First-principles data

Calculations on a sheet of Pb5S2I6 (C2/m) (2 layers) with rVV10 yield a mean electron effective mass of 0.34 electron masses.
With optB88-vdW, we obtain for a neutral Sc vacancy in ScTaO4 (P2/m) (24-atom cell, from the pure elements) (remark: doubtful: it includes the strain energy of another functional's geometry) a formation energy of 13.54 eV.
With DFT-PBEsol, we obtain for Al substituting for Zn in Ti3Zn2O (P4132) (1 in 8) a density of states within about 0.4 eV of the Fermi level of 0.787 states/eV per atom.
With DFT-PBEsol, we obtain for the GaPt3 (1 0 1) surface (#140) (slab thickness = 11.2 Å) a density of states within about 0.2 eV of the Fermi level of 0.660 states/eV per atom.
Calculations on lead incorporated on the thallium sublattice (Pb(Tl)) in Tl2CuAgCl6 (#139) (substituted fraction x = 1/8) with DFT-r2SCAN (remark: doubtful) yield a substitution energy of -0.58 eV.
Calculations on MoGeSi (#129) with DFT-r2SCAN yield a lattice constant a of 3.421 Å and a lattice constant c of 7.685 Å.
With DFT-PBEsol, we obtain for AuIn3Sr4N4 (#107) a volume of 19.6 Å³ per atom.
With DFT-r2SCAN, we obtain for RhV (#10) a density of states within about 0.2 eV of the Fermi level of 0.705 states/eV per atom.
Calculations on a neutral titanium-site vacancy (V(Ti)) in Ga2PtRhTi2 (#187) (calculated in a cell of 36 atoms) with OFR2 yield a density of states within about 0.4 eV of the Fermi level of 0.657 states/eV per atom.
With DFT-HSE06, we obtain for the Zn7Ta6 (10-11) surface (#166) (slab thickness = 8.5 Å) a density of states within about 0.2 eV of the Fermi level of 0.691 states/eV per atom.
With DFT-HSE06, we obtain for AgTiZr (#129) a density of states within about 0.2 eV of the Fermi level of 0.555 states/eV per atom.
With TASK, we obtain for the Cd2MgO3 (0 1 0) surface (#9) (slab thickness = 15.6 Å) an electron affinity of 3.31 eV.